Computed values

Ti6VRh5 (010) (Cmmm, no. 65), 12.9 Å thick film / DFT (PBEsol) / workfunction: 4.5 eV
Co2AsTe2, aluminum-for-arsenic substitution in a sheet, on 1 of 7 sublattice sites / r2SCAN meta-GGA (remark: doubtful) / workfunction: 4.9 eV
ZrAuIn (11-20) (P63mc, no. 186), 6.9 Å thick film / DFT-LDA / workfunction: 4.7 eV
ScGeBiTe4, antimony-for-tellurium substitution (next to 3 Bi) in a sheet, on 1 of 16 sublattice sites / DFT (PBEsol) (remark: doubtful) / workfunction: 5.8 eV
Mg4NiAu2 (10-10) (R-3m, no. 166), 6.4 Å thick film / r2SCAN+rVV10 / workfunction: 3.7 eV
Ti2CF2 MXene, two-dimensional structure, 1-layer slab / r2SCAN+D3(BJ) / workfunction: 4.6 eV
MgSc4PdCu2 (R-3m), (11-20) surface, 4.7 Å film / HSE06 hybrid DFT / workfunction: 3.6 eV
Pd8Te (110) (I4/mmm, no. 139), 11.7 Å thick film / DFT (PBEsol) / workfunction: 5.1 eV
AgIn4 (I4/m), (110) surface, 14.6 Å film / mTASK (remark: doubtful: the cells may differ in a second way, such as a distortion that only some of them made, so their differences needn't come from the stated change) / workfunction: 3.8 eV
Mg3HfPd4 (110) (P4/mmm, no. 123), 9.2 Å thick film / DFT (PBEsol) / workfunction: 4.1 eV
LuIrSn (10-10) (P-62m, no. 189), 19.3 Å thick film / optB88-vdW / workfunction: 3.9 eV
BaAuSn (P-6m2), (11-20) surface, 9.8 Å film / r2SCAN meta-GGA / workfunction: 3.4 eV
Nb2WS4Se2, two-dimensional structure / HSEsol (remark: doubtful) / workfunction: 6.3 eV
RuNiCuAl2 (110) (I4mm, no. 107), 4.2 Å thick film / AM05 / workfunction: 4.7 eV
CaMgAu2, thin (10-10)-oriented layer, roughly 9 angstroms thick, using the ordered phase's crystallographic axes, outermost gold atoms replaced by palladium / DFT (PBEsol) / workfunction: 3.3 eV
MgLaZnIn (F-43m), (110) surface, 5.1 Å film / DFT (PBEsol) / workfunction: 3.5 eV
TiMo2Al2, thin (100)-oriented layer, roughly 10 angstroms thick, using the ordered phase's crystallographic axes, outermost aluminum atoms replaced by platinum / r2SCAN meta-GGA / workfunction: 4.3 eV
BaPtGa (P4/nmm), (100) surface, 11.6 Å film / HSE12s / workfunction: 2.8 eV
Y4AuAl3 (P4/mmm), (110) surface, 12.6 Å film / HSE06 hybrid DFT / workfunction: 3.6 eV
VW2CN2 (11-20) (P-6m2, no. 187), 7.1 Å thick film / HSE06 hybrid DFT / workfunction: 4.9 eV
Mg4AgCu (100) (I422, no. 97), 13.0 Å thick film / DFT-LDA / workfunction: 3.7 eV
NbCu2 (11-20) (P6/mmm, no. 191), 8.5 Å thick film / HSE12s+SOC / workfunction: 4.7 eV
CaPt4Ge2 (P42/mnm), (001) surface, 7.9 Å film / HSE06 hybrid DFT / workfunction: 4.4 eV
RuCo2CuAl4 (100) (I4/mmm, no. 139), 7.9 Å thick film / HSE06 hybrid DFT (remark: doubtful) / workfunction: 4.9 eV
MgIr4, (110) film, about 13 Å thick ({210} on the underlying cubic axes) / optB88-vdW / workfunction: 4.8 eV
tantalum arsenide (TaAs) (P63/mmc, no. 194), (10-10) facet, 11.6 Å thick film / r2SCAN meta-GGA / workfunction: 4.4 eV
Ru3RhAl4 (110) (P4/mmm, no. 123), 8.4 Å thick film / r2SCAN+SOC / workfunction: 4.8 eV
CoNi5Zn6 (010) (Cmmm, no. 65), 11.6 Å thick film / r2SCAN meta-GGA / workfunction: 4.7 eV
LaIrAl3, thin (100)-oriented layer, around 9 angstroms thick, outermost aluminum swapped out for indium / rVV10 / workfunction: 4.1 eV
Zr2Pt2AlBi (110) (I-42d, no. 122), 4.5 Å thick film / r2SCAN meta-GGA / workfunction: 3.9 eV
W2Cr (I4/mmm), (001) surface, 13.7 Å film / HSE06 hybrid DFT / workfunction: 4.2 eV
YHfNi2Al4 (010) (Amm2, no. 38), 6.1 Å thick film / DFT (PBEsol) / workfunction: 4.2 eV